Crystal & Symmetry & Method & Result \\
\hline
Pb$_2$SBr$_2$ & Cmcm & r²SCAN shifted to the HSE06 gap + spin-orbit coupling & theoretical absorption edge offset above E$_g$ 0.56 eV; absorption threshold for vertical transitions at α = 10 μm⁻¹ 2.67 eV; absorption coefficient at 589 nm from direct transitions 0.38 per μm; maximum theoretical PV efficiency for a 0.5-micrometer-thick absorber (direct absorption only) 14.4 % \\
Li$_2$Pb$_3$PuS$_6$ & C2/m & r2SCAN & V$_{zz}$(Li) -0.037 ×10²¹ V/m²; quadrupole asymmetry parameter for lithium 0.26; unsigned quadrupole coupling constant (QCC) of Li 0.036 MHz; highest zero-field quadrupole resonance frequency of the Li nuclei 0.018 MHz \\